Computed values

We ran RPBE ΔSCF on r²SCAN+rVV10 geometries on a surface Ru atom (bonded to 9 Ru, and to Cl of the adsorbate; level with the adsorbate-free surface's top heavy atom; one of 8 alike) beside the adsorbed product of the step MoCl4* → MoCl3* + Cl* (earlier: MoCl5 dissociates at its bond to Cl) on clean (0001) surface of ruthenium (surface concentration Γ = 0.99 nm⁻²) (remark: its lab check passed, but had no case like this; the product may have lower forms) and found that its binding energy of the Ru 3d5/2 photoemission line (zero at the Fermi level, calibrated using one measured line) is 279.72 eV and its ΔBE(Ru 3d5/2) vs. the substrate peak is -0.27 eV.